First-principles data

Hg2STe in P-4m2, +0.5% uniaxial strain along [001] / PBEsol0 / calculated energy band gap 0.57 eV